Calculated properties

Crystal	Space group	System	Functional	Remark	Smallest-magnitude principal value of the ¹³C hyperfine tensor [MHz]	¹³C hyperfine principal value A_2 (intermediate in magnitude) [MHz]	A(¹³C) principal value (largest in magnitude) [MHz]	Core-polarization contribution to the ¹³C isotropic hyperfine coupling constant [MHz]
alpha-Al2O3	R-3c	C on O's site next to C on O's site, charge -1, spin 1/2, about C1 symmetry, nucleus: C with 1 C at 1.59 Å and 3 Al at 1.94 to 1.99 Å, part of the defect and with the most spin	HSE	-	0.78	1.38	150	-55.4
bixbyite In2O3	Ia-3	C on O's site, charge +3, spin 1/2, about C1 symmetry, nucleus: C with 2 O at 1.28 Å and 1 In at 2.12 Å, part of the defect, 2.12 Å from the atom with the most spin	HSE	this charge is never the stable one	100	100	122	-5.03
4H-silicon carbide	P63mc, No. 186	Pd_Si, 4H polytype, charge 0, spin 1, on the hexagonal site of Si, about Cs symmetry, nucleus: C with 4 Si at 1.87 to 1.89 Å, 4.79 Å from the atom with the most spin	HSE	the ground state is unsure	4.92	4.96	8.66	-1.10
cubic carbon (C)	Fd-3m, No. 227	Va_C–Si_C center, charge 0, spin 1, about D3d symmetry, nucleus: C with 4 C at 1.53 to 1.55 Å, 2.46 Å from the atom with the most spin, mean of 12 alike	HSE	-	2.59	2.70	6.82	-1.41
zinc-blende gallium arsenide	-	Ga_As–C_As center, charge 0, spin 1/2, about Cs symmetry, nucleus: C with 4 Ga at 1.98 to 2.07 Å, part of the defect, 4.34 Å from the atom with the most spin	HSE	probably depends on the cell's size	-0.65	-1.01	-1.29	0.15